Simulation summary

r2SCAN run on Mn5Co3 intermetallic in #65, (001) facet finished: specific surface energy = 2.28 J/m^2
r2SCAN+rVV10 run on AgBi3 intermetallic in #44, (051) facet finished: specific surface energy = 0.49 J/m^2
r2SCAN+rVV10 run on AgCd2AlS4 in Pmn21, (230) surface (remark: perhaps lowered by a distortion) finished: specific surface energy = 0.57 J/m^2
r2SCAN run on Ag8Hg3FeGe4O16 in #44, (101) facet finished: specific surface energy = 0.54 J/m^2